Compound, Symmetry, Method, Result
Au3InGe, P21/m, r2SCAN meta-GGA, germanium 4s occupation number per atom 1.7; centre of gravity of the occupied Ge 4s states with respect to the Fermi energy -8.39 eV; germanium 4p occupation number per atom 2.7; centre of gravity of the occupied Ge 4p states with respect to the Fermi energy -3.79 eV
La2Ni4Si3P, P4mm, r2SCAN meta-GGA, silicon 3p occupation number per atom 3.0; centre of gravity of the occupied Si 3p states with respect to the Fermi energy -3.33 eV; phosphorus 3p occupation number per atom 3.8; centre of gravity of the occupied P 3p states with respect to the Fermi energy -4.26 eV